First-principles data

Compound & Symmetry & System & Functional & Remark & lg D of the defect itself, ⊥ c, 300 °C, D in cm² s⁻¹ \\
\hline
MoSi$_2$ & I4/mmm & native Mo interstitial & RPBE + transition-state theory with r2SCAN vibrations & the same calculation in r2SCAN missed its lab check on diffusion in compounds; its lowest form is Mo on Si's site plus Si interstitial; a lower path may exist & -11.8 \\